Simulation summary

We ran PBEsol on the (11-20) facet of TiS (P-6m2) (8.1 Å slab) and found that its mean nearest-neighbor separation is 2.407 Å, its film thickness t from the outermost nuclear positions is 6.765 Å and its smallest interatomic separation is 2.382 Å.
We ran PET-OMat-S (machine-learned potential) on a neutral cobalt vacancy (Vac_Co) (next to 8 Si) in Co3V2Si4 (P-3m1) (36-atom cell, chemical potentials of the pure elements) and found that its energy of formation is 2.49 eV.
When nitrogen incorporated on the oxygen sublattice (N_O) (next to 2 Sn) in Ba2ZrSnO6 (P4/mmm) (16.7% N-doped) is calculated with r2SCAN (remark: doubtful), the maximum atom-resolved spin moment is 0.610 μB.
When fergusonite YNbO4 (C2/c) is calculated with PBEsol, the ΔEf is -3.28 eV atom⁻¹.
We ran LDA on the (0001) surface of corundum-type Ti2O3 (R-3c) (7.0 Å film) and found that its E_vac − EF is 2.76 eV. Measurements on Ti2O3 (R-3c) find a work function of 3.9 eV (single crystal, (10-12) face, UHV cleaved).
We ran r²SCAN+D3(BJ) on Sn3SiO8 (C2/m) and found that its cell volume per atom is 10.8 Å³/atom.
We ran PBEsol on the (100) facet of Pd2GaSb (Pmn21) (5.6 Å slab) and found that its E_vac − EF is 4.63 eV.
We ran PBE on Ga3PAs2 (P63mc) (remark: doubtful: it includes the strain energy of another functional's geometry) and found that its ΔEf is -0.33 eV atom⁻¹.
We ran PBEsol on the (11-20) facet of TlBiTe2 (R-3m) (11.2 Å slab) (remark: doubtful) and found that its E_vac − EF is 4.30 eV.
When neutral interstitial carbon (C_i) in ordered Sn0.2Si0.8C (R3m) (periodic cell with 30 atoms) is calculated with vdW-DF2, the calculated largest energy gap near the Fermi level is 0.511 eV and the calculated energy gap between occupied and unoccupied states is 0.511 eV.
We ran MACE-MPA-0 (machine-learned potential) on the (001) facet of YSc2N3 (Cmcm) (7.0 Å slab) and found that its surface energy per unit area is 1.14 J m-2.
We ran PBE+D3(BJ) on a sheet of ScSbSeTe2 (R3m) (1 layer) (remark: doubtful) and found that its ionization potential (IP) is 5.68 eV.